First-principles data

When CoCp(CO)2 adsorbed on fluorinated rutile TiO2(110), with 5.2 terminal F and 5.2 bridging F per nm² (molecular adsorption, coverage 0.87 nm⁻²) is calculated with RPBE-D3//r²SCAN+rVV10 (remark: not checked against measurements; its spin isn't that in which it was relaxed; the gap nearly closes, so it's sensitive to the cell and method; depends on the slab's thickness; the surface is metastable, as it has a lower form), the adsorption energy (negative if bound) is -0.81 eV. We ran optB88-vdW//rev-vdW-DF2 on N2O* on p-cymene-precovered Ru(0001) (0.6 cymene/nm²) (1.59 nm² cell, cymene: p-cymene) (remark: the same calculation in rev-vdW-DF2 missed its lab check on clean surfaces) and found that its adsorption energy (negative if bound) is -1.31 eV. When C2H4 adsorbed on Al/Ru-terminated RuAl(110) is calculated with optB88-vdW//rev-vdW-DF2 (remark: the same calculation in rev-vdW-DF2 missed its lab check), the adsorption energy (negative if bound) is -1.26 eV and the formation energy (against CH4(g) and H2(g)) is 1.06 eV. When CH4 adsorbed at the bare (110) facet of InAs (molecular adsorption, coverage 0.64 nm⁻²) is calculated with HSE06-D3//r²SCAN+rVV10 (remark: the same calculation in r2SCAN+rVV10 missed its lab check), the adsorption energy (negative if bound) is -0.25 eV.